Computed values

HSE06 hybrid DFT predicts that Cl-site I (ICl) (site 2 of 2) in ordered CsCl$_{0.75}$Br$_{0.25}$ (#65) (site fraction 1/12) has a unit-cell edge length a of 10.14 angstrom, a lattice parameter b of 14.35 angstrom, a c-axis lattice parameter of 5.064 angstrom, a mean distance between the dopant and its 6 nearest neighbours of 3.767 angstrom and a relative change in mean atomic volume of 2.058 %.

DFT (PBEsol) gives Mn1 Ru1 Ta2 (#123) a unit-cell edge length a of 3.058 angstrom, a c-axis lattice parameter of 6.253 angstrom, a calculated density of 14.71 g/cm3, a mean nearest-neighbour distance of 2.645 angstrom and a shortest interatomic contact of 2.621 angstrom.